First-principles data

At the r2SCAN level, W5Os3B2C5 (R3m) (no spin) shows a density of 16.26 g/cm³, a cohesive energy of 7.72 eV/atom and a states at Fermi level of 0.328 per eV per atom.

According to r2SCAN, Li2IrO4 (P2/c) has a density of 6.18 g/cm³, an energy above competing phases of 47 meV/atom and a cohesive energy of 4.45 eV/atom.

At the PBE level, Cr2 Os1 (Fd-3m, No. 227) shows a density of 13.18 g/cm³, an energy above competing phases of 22 meV/atom, a cohesive energy of 5.53 eV/atom and a states at Fermi level of 0.79 per eV per atom.

At the PBE level, BeAlCrO4 (C2/m) shows a density of 4.06 g/cm³, an energy above competing phases of 52 meV/atom and a cohesive energy of 5.91 eV/atom.